Computed values

Calculations on Na migration by the interstitial mechanism in GeO2 (α-quartz, charge +1) with RPA+ on HSE06's orbitals (remark: 1 of the search's elastic bands or relaxations gave no result, which could hide a lower path; this method missed its lab check) yield an activation energy for migration along [0 0 1] of 0.09 eV.
With HSE, we obtain for sulfur diffusing interstitially in α-quartz silicon dioxide [P3$_2$21] (charge state -2) a migration barrier E$_m$ in the [0 0 1] direction of 0.48 eV.
Calculations on Vac$_{\mathrm{Zn}}$-mediated Ga$_{\mathrm{Zn}}$ diffusion in zinc blende ZnSe [F$\bar{4}$3m] (charge state -1) with HSE yield an energy barrier for three-dimensional migration of 1.69 eV and a highest transition-state energy among solute hops of 1.69 eV.
Calculations on beryllium diffusing interstitially in zinc blende boron arsenide (charge state +2) with RPA+ on r²SCAN's orbitals (remark: this method missed its lab check) yield a migration barrier in all three dimensions of 1.17 eV.